Ti₃ZnO in Cmcm
functional: DFT (r2SCAN)
nearest neighbours (Ti–O): 2.07 Å
nearest neighbours (Ti–Zn): 2.66 Å

Ca2PtAu3Ge4 in P-4m2
functional: DFT (r2SCAN)
volume: 20 Å³ per atom

RbAuThS3 in Cmcm
functional: r2SCAN+rVV10
formation energy: -1.6 eV per atom

CuTi₄N₂S in P-6m2
functional: DFT (r2SCAN)
volume: 12 Å³ per atom

ordered LaGe₀.₂₅Si₀.₇₅ in Pmm2
functional: DFT (r2SCAN)
states at the Fermi level: 0.48 per eV per atom

SrTaO₂N in C222₁
functional: DFT (r2SCAN)
mean Bader charge (Sr): 1.60 e
mean Bader charge (Ta): 2.83 e
mean Bader charge (O): -1.38 e
mean Bader charge (N): -1.67 e

CaPd₃O₄ in Pm-3n
functional: DFT (r2SCAN)
mean Bader basin volume (Ca): 11.0 Å³
mean Bader basin volume (Pd): 14.5 Å³
mean Bader basin volume (O): 10.3 Å³

UAu₂Al₂ in P4/nmm
functional: DFT (r2SCAN)
mean Bader basin volume (U): 22.9 Å³
mean Bader basin volume (Au): 30.1 Å³
mean Bader basin volume (Al): 8.2 Å³

Rb₄NaCu₃F₁₂ in I4/mmm
functional: DFT (r2SCAN)
electrons per atom (filled shells, Rb 4p): 6.0
band centre from the valence band top (filled shells, Rb 4p): -8.43 eV
electrons per atom (filled shells, Cu 3d): 9.0
band centre from the valence band top (filled shells, Cu 3d): -2.79 eV
electrons per atom (filled shells, F 2p): 5.7
band centre from the valence band top (filled shells, F 2p): -3.29 eV

FeNi₂Rh₃ in Cmmm
functional: DFT (r2SCAN)
site moments (Fe): 3.29 μB

Co3F8·2H2O in P-1
functional: r2SCAN+U
formation energy: -1.8 eV per atom

La2PdPt3P4 in P-4m2
functional: DFT (r2SCAN)
states at Fermi level with spin-orbit coupling: 0.28 per eV per atom

CoRh₆Pt₅ in Immm
functional: DFT (r2SCAN)
states at Fermi level with spin-orbit coupling: 1.16 per eV per atom
cohesive energy with spin-orbit coupling: 5.20 eV/atom

Zr₂TaTe₆ in C2/m
functional: r2SCAN+rVV10
resistivity times mean free path along worst axis: 166 ×10⁻¹⁶ Ω m²

TlVCl6 in R-3
functional: r2SCAN+rVV10
distance to the next valence band: 0.11 eV

Th(SO₄)(TeO₃) in P2₁/c
functional: r2SCAN+rVV10
mean Bader charge (Th): 2.93 e
mean Bader charge (Te): 2.46 e
mean Bader charge (S): 4.07 e
mean Bader charge (O): -1.35 e

CeZnGa in P63/mmc
functional: DFT (r2SCAN)
mean Bader basin volume (Ce): 22.5 Å³
mean Bader basin volume (Zn): 19.7 Å³
mean Bader basin volume (Ga): 24.2 Å³

VMoPt4 in Pmmm
functional: DFT (r2SCAN)
states at the Fermi level per eV per atom of its element (V 3d): 0.71
states at the Fermi level per eV per atom of its element (Mo 4d): 0.87
states at the Fermi level per eV per atom of its element (Pt 5d): 0.28

Cu₂ZnSiTe₂Se₂ in C2
functional: hybrid DFT (HSE06)
computed band gap: 1.4 eV

Mg₃Pt₂AuGa₃ in P-62m
functional: DFT (r2SCAN)
bulk modulus: 96 GPa

RbCu₃O₂ in P-3m1
functional: hybrid DFT (HSE06)
computed band gap: 2.8 eV

ZnNiPdF₆ in P-31c
functional: r2SCAN+U
electron density of states mass: 4.9 m_e
effective density of conduction states at 300 K: 2.7e+20 per cm³
distance to the next conduction band of its spin: 0.00 eV
distance to the conduction bottom of the other spin: 1.82 eV
hole mass: 3.0 m_e
hole density of states mass: 3.0 m_e

Hf₅AlPb₂ in I4/mcm
functional: DFT (r2SCAN)
states at Fermi level with spin-orbit coupling: 0.80 per eV per atom

CaReO₄ in Pbcn
functional: DFT (r2SCAN)
site moments (Re): 0.39 μB